Computed values

Ni₂PdCo₃(110) in P4/mmm, 3.5 Å film by HSE06 (remark: doubtful: the cells may be in different spin or electronic states, so their differences needn't come from the stated change) => net magnetic moment μ 1.38 Bohr magnetons per atom
tetragonal NbGdO₄(101), 14.2 Å film by r2SCAN => net magnetic moment μ 1.17 Bohr magnetons per atom
TiAl3-type Pd₃V(100), 5.7 Å film by r2SCAN (remark: not the ground state) => net magnetic moment μ 0.51 Bohr magnetons per atom
TaRu2Fe in Fm-3m, (110) surface, 6.5 Å film by r2SCAN => net magnetic moment μ 1.10 Bohr magnetons per atom
Ni₃Co₂(110) in I4/mmm, 3.4 Å film by HSE06 (remark: doubtful: the run may have ended in a false, metastable or unconverged electronic or spin state) => net magnetic moment μ 1.27 Bohr magnetons per atom
Co3Ni in P63/mmc, (10-10) surface, 8.5 Å film by vdW-DF-cx => net magnetic moment μ 1.43 Bohr magnetons per atom
PdPtFe₂(110) in P4/mmm, 3.8 Å film by PBEsol => net magnetic moment μ 1.75 Bohr magnetons per atom
RhMnHf₂(110) in P4/mmm, 8.9 Å film by r2SCAN => net magnetic moment μ 0.37 Bohr magnetons per atom